Calculated properties

[HSE06] Pt2In [P63/mmc, #194], -2% biaxial strain in the (0001) plane: calculated energy gap = 0.00 eV
[r²SCAN] BaSrMgLaTe4 [P2/m, #10]: mean bond length between the Mg site and its 6 nearest neighbours = 3.074 Å
[DD-RSH-CAM] Sc3InGa2Al4Sb10 [C2, #5]: calculated energy gap = 1.11 eV
[r²SCAN] V2FeCo3 [C2, #5], +4.5% biaxial strain in the (001) plane (remark: doubtful): net spin moment = 0.90 μ_B/atom
[BEEF-vdW] Cs2PdO2 [Immm, #71]: calculated min. direct gap = 0.908 eV
[r2SCAN-L] Li7TaO6 [R3], +1% biaxial strain in the (10-10) plane, other dimensions held: calculated energy gap = 4.69 eV
[HSE06] Sn2CdS3 [Cmmm, #65], Amm2 order (remark: doubtful: it includes the strain energy of another functional's geometry): configurational energy (I4/mmm ordering taken as zero) = 22.81 meV per atom
[r²SCAN] Ca8InN4 [R-3m, #166]: crystal density = 2.408 g/cm^3, average nearest-neighbor distance = 2.486 Å, unit cell dimension a = 7.236 Å, c-axis length = 22.43 Å, mean bond length between the Ca site and its 3 nearest neighbours = 2.432 Å